PBE0-D3(BJ) run on the gas-phase reaction PEt3 + H2O → PEt2(OH) + C2H6 (remark: not checked against measurements) finished: ΔH_rxn at 298 K = -33.4 kJ/mol, reaction entropy at 298 K and 1 bar = 8 J/(mol K)
HISS run on silicon, H_{i}–O_{i} complex, net magnetization 0 μB (q = +1), 1 μB (q = 0) (remark: one charge is never the lowest (negative U)) finished: offset ΔQ of the potential energy curve minima for charge states +1 and 0 = 1.15 amu^½ Å, maximum displacement of any atom between the q = +1 and q = 0 geometries = 0.13 Å
LDA run on polar orthorhombic ZrO2 (space group 29) with a cation-site Ti fraction of 25%, zero external stress, one special quasi-random Zr24Ti8O64 cell, domain-wall-free switching with interchange of the spacer and polar layers (remark: not checked against measurements) finished: ΔE between final and initial polarization states, E_final − E_initial, with dopants kept on their original sites = -2.3 meV per formula unit, switched charge density along c divided by two (P_s) = 57.0 μC/cm²
r²SCAN run on polar orthorhombic (Pca21) ZrO2 with Ga on 3.12% of the cation sites, Sc on 3.12% of the cation sites and compensating vacancies on 1.56% of the O sites, stress-free, one quasi-random Zr30GaScO63 cell finished: mean static dielectric constant at fixed strain = 26.3, static dielectric constant along the long a axis at fixed strain = 21.9, static relative permittivity ε_r along the b axis at constant strain = 27.3, static relative permittivity ε_r along the polar c-axis at constant strain = 29.9
r2SCAN ΔSCF on r2SCAN+rVV10 geometries run on bare Mo(110) surface, surface Mo atom (bonded to H and 10 Mo, and to Si of the adsorbate; 0.1 Å above the adsorbate-free surface's top heavy atom; one of 2 alike) beside intact adsorbed SiH3(NiPr2), adsorbed at a surface density of 0.89 × 10¹⁴ per cm² (remark: its lab check passed, but had no case like this; at best metastable, as a reacted form is lower) finished: Fermi-referenced Mo 3d5/2 XPS binding energy calibrated to a single measured peak = 227.64 eV, binding energy offset of the molybdenum 3d5/2 photoemission peak from the substrate's own peak = -0.26 eV, initial-state contribution to the substrate-referenced molybdenum 3d5/2 binding-energy shift = -0.21 eV, final-state (screening) contribution to the Mo 3d5/2 binding energy shift from the substrate line = -0.05 eV
transition-state theory on ωB97M-V//r2SCAN+rVV10 run on amorphous HfO2 surface with an OH density of 6.7 nm⁻², reaction O-[C4H12NSi]* + HfI4 → O-HfI3* + [C4H12NSi]I at a full inhibitor layer of bis(dimethylamino)dimethylsilane (bound by SiMe2(NMe2)2 + H* → SiC4H12N* + C2H7N; 1.7 per nm²), 1.19 nm² supercell, gas pressure 10 Pa (remark: not checked against measurements; an unconfirmed saddle; one patch of a glass that a learned potential made; with estimated vibrations) finished: log10 of the rate constant from the adsorbed state in s⁻¹ at 250 °C = -4.7
harmonic transition-state theory on optB88-vdW//rev-vdW-DF2 run on reaction Ru(tmm)(CO)3* + O* → Ru(CH2C(CH)CH2)(CO)3* + OH* on Ru(0001) precovered with 5.0 O per nm², 1.59 nm² cell, tmm: trimethylenemethane (remark: the same calculation in rev-vdW-DF2 missed its lab check on clean surfaces' barriers; may be too fast, as any rise to the separated fragments isn't counted) finished: log10(k_f/s⁻¹) at 200 °C, per site at unit coverages = -1.8, log10(k_f/s⁻¹) at 300 °C, per site at unit coverages = 0.7, log10(k_f/s⁻¹) at 400 °C, per site at unit coverages = 2.5
B2GP-PLYP-D3(BJ)//ωB97X-D3(BJ) run on reaction GeH2(GeH3)(g) + e⁻ → GeH(GeH3)⁻(g) + H(g) (remark: not checked against measurements) finished: thermodynamic energy threshold E_thr at 0 K = 0.90 eV
DD-PBE0 on HSE06 geometries run on wurtzite AlN (P63mc), Al on N's site, charge 0, spin 1, about C3v symmetry, nucleus: N with 4 Al at 1.87 to 1.92 Å, 3.17 Å from the atom with the most spin, mean of 6 alike finished: isotropic part of the nitrogen-14 hyperfine tensor = 8.79 MHz, ¹⁴N dipolar HFCC A_dip (A∥ = A_iso + 2A_dip) = 1.56 MHz, atomic spin population (Voronoi partitioning) = 0.063 electrons
RPBE//rev-vdW-DF2 run on reaction Si(CH3)3(N(CH3)2)* → Si(CH3)2(N(CH3)2)* + CH3* on W(110) finished: E_TS relative to the gas-phase reactant = 1.35 eV
scalar-relativistic r2SCAN run on Sc–Tl pair (neutral atoms, isolated), scandium projectile, thallium target at rest, energies in the laboratory system, classical scattering by the repulsive branch of the lowest state identified (remark: not checked against measurements) finished: nuclear stopping cross-section ε_n at an incident energy of 122 eV = 174 eV Å², nuclear stopping cross-section ε_n at an incident energy of 366 eV = 319 eV Å², nuclear stopping cross-section ε_n at an incident energy of 1220 eV = 578 eV Å², nuclear stopping cross-section ε_n at an incident energy of 3660 eV = 916 eV Å²
r2SCAN ΔSCF on HSE06 geometries run on Si3N4 on Si(001), Si atom (bonded to 1 H at 1.50 Å and 3 Si at 2.36 to 2.40 Å; bonded to the added H; 2.4 Å into the Si from the interface) at a Si vacancy with added 2 H (charge +1; spin moment 1 μB; 3.8 Å into the Si from the interface) in a stack (remark: atoms' shifts narrowly missed their lab check; one small model of the interface; the mean of any spin-split line; the frozen core made Si's shifts 12% too large in test molecules) finished: Si 2p core-level binding-energy shift ΔE_B from the average peak position inside the pristine silicon = 0.30 eV